Calculated properties

PBE0-D3(BJ)/SMD//B3LYP-D4 with no outer waters gives the aqueous conversion of [Co(C10H12N2O8)(H2O)]²⁻ (capped trigonal prismatic, quartet, ligand bound by 2 amine N and 4 carboxyl O) to [Co(C10H12N2O8)(H2O)]²⁻ (octahedral, quartet, ligand bound by 2 amine N and 3 carboxyl O) (ligand, in any protonation state: ethylenediaminetetraacetate) (remark: not checked against measurements) a Gibbs energy change under standard-state conditions at 25 °C of -4.4 kJ mol⁻¹. PBE0-D3(BJ)/SMD//B3LYP-D4 with no outer waters gives the aqueous conversion of [Cu(C2H3O2)(H2O)5]⁺ (octahedral, doublet, ligand bound by 1 carboxyl O) to [Cu(C2H3O2)(H2O)4]⁺ (square pyramidal, doublet, ligand bound by 1 carboxyl O) (balanced by liquid water; ligand, in any protonation state: acetate) (remark: not checked against measurements) a Gibbs energy change under standard-state conditions at 25 °C of -2.8 kJ mol⁻¹. r²SCAN-D4/SMD//B3LYP-D4 with no outer waters gives the aqueous conversion of [Ru(HO2)(OH)4(H2O)]⁻ (octahedral, triplet, ligand bound by 1 O, protonated at O) to [Ru(HO2)(OH)4]⁻ (trigonal bipyramidal, singlet, ligand bound by 1 O, protonated at O) (balanced by liquid water; ligand, in any protonation state: peroxide) (remark: not checked against measurements) a Gibbs energy change under standard-state conditions at 25 °C of 16.5 kJ mol⁻¹. ωB97M-V/SMD//B3LYP-D4 with no outer waters predicts that the aqueous conversion of [In(H2O)6]³⁺ (octahedral, singlet) to [In(H2O)7]³⁺ (capped trigonal prismatic, singlet) (balanced by liquid water) (remark: not checked against measurements) has a Gibbs energy change under standard-state conditions at 25 °C of 15.3 kJ mol⁻¹. r²SCAN-D4/SMD//B3LYP-D4 with no outer waters gives the aqueous conversion of [Cu(OH)3(H2O)] (square planar, singlet) to [CuO(OH)(H2O)3] (square pyramidal, triplet) (balanced by liquid water) (remark: not checked against measurements) a Gibbs energy change under standard-state conditions at 25 °C of 91.0 kJ mol⁻¹. LC-ωPBE-D3(BJ)/SMD//B3LYP-D4 with no outer waters predicts that the aqueous conversion of [Zn(C4H4NO2)(H2O)5]⁺ (octahedral, singlet, ligand bound by 1 amide N) to [Zn(C4H4NO2)(H2O)4]⁺ (trigonal bipyramidal, singlet, ligand bound by 1 amide N) (balanced by liquid water; ligand, in any protonation state: succinimidate) (remark: not checked against measurements) has a Gibbs energy change under standard-state conditions at 25 °C of -0.2 kJ mol⁻¹. ωB97M-V/SMD//B3LYP-D4 with no outer waters predicts that the aqueous conversion of [MoO2(O2)(H2O)2] (roughly trigonal prismatic, singlet, ligand bound by 2 O) to [MoO(O2)(OH)2(H2O)2] (pentagonal bipyramidal, singlet, ligand bound by 2 O) (balanced by liquid water; ligand, in any protonation state: peroxide) (remark: not checked against measurements) has a Gibbs energy change under standard-state conditions at 25 °C of 10.6 kJ mol⁻¹. ωB97M-V/SMD//B3LYP-D4 with no outer waters predicts that the aqueous conversion of [In(C6H4O2)(OH)(H2O)3] (octahedral, singlet, ligand bound by 2 phenolic O) to [In(C6H4O2)(OH)(H2O)2] (trigonal bipyramidal, singlet, ligand bound by 2 phenolic O) (balanced by liquid water; ligand, in any protonation state: catecholate) (remark: not checked against measurements) has a Gibbs energy change under standard-state conditions at 25 °C of 14.6 kJ mol⁻¹. PBE0-D3(BJ)/SMD//B3LYP-D4 with no outer waters predicts that the aqueous conversion of C2H5O7P2³⁻ (singlet, closed by a hydrogen bond from an acidic OH to another of its oxygens, protonated at alcohol O and phosphoryl O) to C2H5O7P2³⁻ (singlet, protonated at alcohol O and phosphoryl O) (ligand, in any protonation state: 1-hydroxyethane-1,1-diphosphonate) (remark: not checked against measurements) has a Gibbs energy change under standard-state conditions at 25 °C of 23.2 kJ mol⁻¹. ωB97M-V/SMD//B3LYP-D4 with no outer waters predicts that the aqueous conversion of [AsO2(H3SiO4)(OH)]⁻ (tetrahedral, singlet, ligand bound by 1 O, protonated at O ×3) to [As(H3SiO4)(OH)5]⁻ (octahedral, singlet, ligand bound by 1 O, protonated at O ×3) (balanced by liquid water; ligand, in any protonation state: silicate) (remark: not checked against measurements) has a Gibbs energy change under standard-state conditions at 25 °C of 35.6 kJ mol⁻¹. r²SCAN-D4/SMD//B3LYP-D4 with no outer waters gives the aqueous conversion of [In(C3H4N2)(OH)(H2O)4]²⁺ (octahedral, singlet, ligand bound by 1 ring N, protonated at ring N) to [In(C3H4N2)(OH)(H2O)5]²⁺ (pentagonal bipyramidal, singlet, ligand bound by 1 ring N, protonated at ring N) (balanced by liquid water; ligand, in any protonation state: pyrazole) (remark: not checked against measurements) a Gibbs energy change under standard-state conditions at 25 °C of 14.5 kJ mol⁻¹. ωB97M-V/SMD//B3LYP-D4 with no outer waters predicts that the aqueous conversion of [Ni(NH2OH)(H2O)5]²⁺ (octahedral, triplet, ligand bound by 1 amine N, protonated at O on N) to [Ni(NH2OH)(H2O)5]²⁺ (octahedral, triplet, ligand bound by 1 O on N, protonated at amine N) (ligand, in any protonation state: hydroxylamine) (remark: not checked against measurements) has a Gibbs energy change under standard-state conditions at 25 °C of 7.5 kJ mol⁻¹. ωB97M-V/SMD//B3LYP-D4 with 12 explicit outer waters and a learned potential's vibrations gives the aqueous conversion of [ZrF(OH)3(H2O)2] (octahedral, singlet) to [ZrF(OH)3(H2O)3] (capped trigonal prismatic, singlet) (balanced by liquid water) (remark: not checked against measurements; unsure by about 10 kJ/mol) a Gibbs energy change under standard-state conditions at 25 °C of 3.0 kJ mol⁻¹. ωB97M-V/SMD//B3LYP-D4 with 12 explicit outer waters and a learned potential's vibrations gives the aqueous conversion of [Hg(H2O)6]²⁺ (octahedral, singlet) to [Hg(H2O)7]²⁺ (capped octahedral, singlet) (balanced by liquid water) (remark: not checked against measurements; unsure by about 10 kJ/mol) a Gibbs energy change under standard-state conditions at 25 °C of 2.0 kJ mol⁻¹. r²SCAN-D4/SMD//B3LYP-D4 with no outer waters gives the aqueous conversion of [Cu(HO2)3(H2O)]⁻ (square planar, doublet, ligand bound by 3 O, protonated at O ×3) to [Cu(HO2)3]⁻ (T-shaped, doublet, ligand bound by 3 O, protonated at O ×3) (balanced by liquid water; ligand, in any protonation state: peroxide) (remark: not checked against measurements) a Gibbs energy change under standard-state conditions at 25 °C of 11.6 kJ mol⁻¹. r²SCAN-D4/SMD//B3LYP-D4 with no outer waters gives the aqueous conversion of [MoO2(C2H3O2)(OH)(H2O)2] (distorted octahedral, singlet, ligand bound by 1 carboxyl O) to [MoO2(C2H3O2)(OH)(H2O)] (octahedral, singlet, ligand bound by 2 carboxyl O) (balanced by liquid water; ligand, in any protonation state: acetate) (remark: not checked against measurements) a Gibbs energy change under standard-state conditions at 25 °C of -8.1 kJ mol⁻¹. PBE0-D3(BJ)/SMD//B3LYP-D4 with no outer waters gives the aqueous conversion of C5H8O2 (singlet, protonated at C) to C5H8O2 (singlet, closed by a hydrogen bond from an acidic OH to another of its oxygens, protonated at carbonyl O) (ligand, in any protonation state: acetylacetonate) (remark: not checked against measurements) a Gibbs energy change under standard-state conditions at 25 °C of -8.3 kJ mol⁻¹. ωB97M-V/SMD//B3LYP-D4 with no outer waters gives the aqueous conversion of [WO2(C3H2O4)(OH)(H2O)]⁻ (distorted octahedral, singlet, ligand bound by 2 carboxyl O) to [WO2(C3H2O4)(OH)]⁻ (trigonal bipyramidal, singlet, ligand bound by 2 carboxyl O) (balanced by liquid water; ligand, in any protonation state: malonate) (remark: not checked against measurements) a Gibbs energy change under standard-state conditions at 25 °C of 8.8 kJ mol⁻¹. r²SCAN-D4/SMD//B3LYP-D4 with no outer waters gives the aqueous conversion of [Cu(NCS)(H2O)5]⁺ (octahedral, doublet, ligand bound by 1 N) to [Cu(NCS)(H2O)4]⁺ (square pyramidal, doublet, ligand bound by 1 N) (balanced by liquid water; ligand, in any protonation state: thiocyanate) (remark: not checked against measurements) a Gibbs energy change under standard-state conditions at 25 °C of 3.7 kJ mol⁻¹. ωB97M-V/SMD//B3LYP-D4 with no outer waters predicts that the aqueous conversion of [Y(HO2)(H2O)6]²⁺ (distorted dodecahedral, singlet, ligand bound by 1 O and 1 OH, protonated at coordinated O) to [Y(HO2)(H2O)8]²⁺ (capped square antiprismatic, singlet, ligand bound by 1 O, protonated at O) (balanced by liquid water; ligand, in any protonation state: peroxide) (remark: not checked against measurements) has a Gibbs energy change under standard-state conditions at 25 °C of 36.6 kJ mol⁻¹. r²SCAN-D4/SMD//B3LYP-D4 with no outer waters gives the aqueous conversion of [Al(C6H8N3O2)(H2O)3]²⁺ (octahedral, singlet, ligand bound by 1 amine N, 1 carboxyl O and 1 ring N, protonated at ring N) to [Al(C6H9N3O2)(OH)(H2O)3]²⁺ (octahedral, singlet, ligand bound by 1 carboxyl O and 1 ring N, protonated at amine N and ring N) (balanced by liquid water; ligand, in any protonation state: L-histidinate) (remark: not checked against measurements) a Gibbs energy change under standard-state conditions at 25 °C of 7.8 kJ mol⁻¹. ωB97M-V/SMD//B3LYP-D4 with no outer waters gives the aqueous conversion of [SbF2(OH)(H2O)2] (distorted square pyramidal, singlet) to [SbF2(OH)] (trigonal pyramidal, singlet) (balanced by liquid water) (remark: not checked against measurements) a Gibbs energy change under standard-state conditions at 25 °C of -17.3 kJ mol⁻¹. ωB97M-V/SMD//B3LYP-D4 with no outer waters gives the aqueous conversion of [Y(H3SiO4)(H2O)7]²⁺ (dodecahedral, singlet, ligand bound by 1 O, protonated at O ×3) to [Y(H3SiO4)(H2O)8]²⁺ (tricapped trigonal prismatic, singlet, ligand bound by 1 O, protonated at O ×3) (balanced by liquid water; ligand, in any protonation state: silicate) (remark: not checked against measurements) a Gibbs energy change under standard-state conditions at 25 °C of 28.2 kJ mol⁻¹. ωB97M-V/SMD//B3LYP-D4 with no outer waters predicts that the aqueous conversion of [Te(C3H2O4)(OH)5]⁻ (octahedral, singlet, ligand bound by 1 carboxyl O) to [TeO(C3H2O4)(OH)3]⁻ (octahedral, singlet, ligand bound by 2 carboxyl O) (balanced by liquid water; ligand, in any protonation state: malonate) (remark: not checked against measurements) has a Gibbs energy change under standard-state conditions at 25 °C of 9.7 kJ mol⁻¹.